We ran DFT-r2SCAN on rock-salt indium mononitride (space group Fm-3m, no. 225) and found that its one-dimensional rms displacement of In atoms at 0 K is 0.032 angstrom and its one-dimensional rms displacement of N atoms at 0 K is 0.057 angstrom.
We ran r²SCAN+rVV10 on CsHg2Br5 (space group P21/m) and found that its one-dimensional rms displacement of Cs atoms at 0 K is 0.056 angstrom, its one-dimensional rms displacement of Hg atoms at 0 K is 0.051 angstrom and its one-dimensional rms displacement of Br atoms at 0 K is 0.058 angstrom.
When TiAl3-type Pd3In (space group I4/mmm, no. 139) is calculated with DFT-r2SCAN, the one-dimensional rms displacement of Pd atoms at 0 K is 0.038 angstrom and the one-dimensional rms displacement of In atoms at 0 K is 0.037 angstrom.
We ran DFT-r2SCAN on MnRhP (space group P-62m, no. 189) and found that its one-dimensional rms displacement of Mn atoms at 0 K is 0.045 angstrom, its one-dimensional rms displacement of Rh atoms at 0 K is 0.036 angstrom and its one-dimensional rms displacement of P atoms at 0 K is 0.046 angstrom.
When Gd3Y13O24 (space group C2, no. 5) is calculated with DFT-r2SCAN, the one-dimensional rms displacement of Gd atoms at 0 K is 0.030 angstrom, the one-dimensional rms displacement of Y atoms at 0 K is 0.034 angstrom and the one-dimensional rms displacement of O atoms at 0 K is 0.055 angstrom.
We ran DFT-r2SCAN on PbLa3VO8 (space group Cmcm) and found that its one-dimensional rms displacement of Pb atoms at 0 K is 0.033 angstrom, its one-dimensional rms displacement of La atoms at 0 K is 0.033 angstrom, its one-dimensional rms displacement of V atoms at 0 K is 0.040 angstrom and its one-dimensional rms displacement of O atoms at 0 K is 0.062 angstrom.
We ran DFT-r2SCAN on Gd2OS2 (space group P21/c) and found that its one-dimensional rms displacement of Gd atoms at 0 K is 0.033 angstrom, its one-dimensional rms displacement of O atoms at 0 K is 0.055 angstrom and its one-dimensional rms displacement of S atoms at 0 K is 0.051 angstrom.
We ran r²SCAN+U on SrNi3(CO3)4 (space group R32, no. 155) and found that its one-dimensional rms displacement of Sr atoms at 0 K is 0.042 angstrom, its one-dimensional rms displacement of Ni atoms at 0 K is 0.041 angstrom, its one-dimensional rms displacement of C atoms at 0 K is 0.050 angstrom and its one-dimensional rms displacement of O atoms at 0 K is 0.060 angstrom.
We ran DFT-r2SCAN on ZrV2Se4 (space group Cm, no. 8) and found that its one-dimensional rms displacement of Zr atoms at 0 K is 0.038 angstrom, its one-dimensional rms displacement of V atoms at 0 K is 0.045 angstrom and its one-dimensional rms displacement of Se atoms at 0 K is 0.040 angstrom.
We ran DFT-r2SCAN on AgPN2 (space group I-42d, no. 122) and found that its one-dimensional rms displacement of Ag atoms at 0 K is 0.041 angstrom, its one-dimensional rms displacement of P atoms at 0 K is 0.037 angstrom and its one-dimensional rms displacement of N atoms at 0 K is 0.051 angstrom.
We ran DFT-r2SCAN on CaSnB2S6 (space group R-3, no. 148) and found that its one-dimensional rms displacement of Ca atoms at 0 K is 0.056 angstrom, its one-dimensional rms displacement of Sn atoms at 0 K is 0.039 angstrom, its one-dimensional rms displacement of B atoms at 0 K is 0.061 angstrom and its one-dimensional rms displacement of S atoms at 0 K is 0.058 angstrom.
When CaMn2Bi2 (space group P21/m, no. 11) is calculated with DFT-r2SCAN, the one-dimensional rms displacement of Ca atoms at 0 K is 0.057 angstrom, the one-dimensional rms displacement of Mn atoms at 0 K is 0.053 angstrom and the one-dimensional rms displacement of Bi atoms at 0 K is 0.038 angstrom.